Simulation summary

Calculations on TiCu2Al (space group P4mm) with vdW-DF2 yield an electronic density of states near the Fermi level (within about 0.4 eV) of 0.476 states/eV per atom.

With EV93, we obtain for the (0 1 0) surface of K2Ni3S4 (space group Fddd) (9.9 Å film) a work function Φ of 3.72 eV.

Calculations on Tl3SeF (space group P21/m) with LAK yield a calculated band gap Eg of 0.84 eV.

With PET-OMat-S (machine-learned potential), we obtain for Co2PtNi6 (space group C2/m) an E_f of -0.02 eV atom⁻¹.